At the HSE06 ΔSCF level, a Si atom (bonded to 1 H at 1.52 Å, 1 O at 1.72 Å and 3 Si at 2.36 to 2.44 Å; bonded to the added H; 0.4 Å into the Si from the interface) at interstitial H (charge -1; 0.1 Å into the Si from the interface) in a stack of Si(110)–SiO2 interface (remark: atoms' shifts narrowly missed their lab check; one small model of the interface; the frozen core made Si's shifts 12% too large in test molecules) shows a defect-induced shift in the Si 2p binding energy of the same atom of -0.95 eV.